Calculated properties

compound	symmetry	system	functional	result
TiNiSb	P4/nmm	-	SevenNet-l3i5 (machine-learned potential)	shear modulus (Hill average) 34.10 GPa; Young's modulus (Hill average) 93.65 GPa; elastic constant C11 138.1 GPa; elastic constant C12 90.70 GPa; elastic constant C13 115.7 GPa; elastic constant C33 263.6 GPa
ZrBi₂SrO₆	R3, no. 146	at 4 GPa	r²SCAN	static permittivity 35.5
NiBaO₃	P6₃mc, no. 186	[112̄0] axis strained uniaxially by -3%	HISS	calculated band gap 3.53 eV
SrO₂	Cmcm, no. 63	[100] axis strained uniaxially by -3%	r²SCAN+D4	static permittivity 6.5
NiCu5	P-6m2	-	r²SCAN+rVV10	resistivity times mean free path, ρλ (along c) 11.05 10⁻¹⁶ Ω m²
Fr2KYI6	Fm-3m	-	HSE06+BSE	binding energy of the lowest direct exciton 1.361 eV; energy of the lowest bright exciton 3.383 eV; refractive index at 589 nm with excitons 2.035
SnRbAs	P3m1, no. 156	-	DFT-LDA	elastic constant C13 19.93 GPa; elastic constant C33 45.92 GPa; elastic constant C44 18.42 GPa; Poisson's ratio (Hill average) 0.271; longitudinal speed of sound in a polycrystal 3.362 km/s; transverse speed of sound in a polycrystal 1.886 km/s
1T-PtS2	P-3m1	+3% biaxial strain in the (10-10) plane	HSE06+D3	calculated smallest direct gap 1.653 eV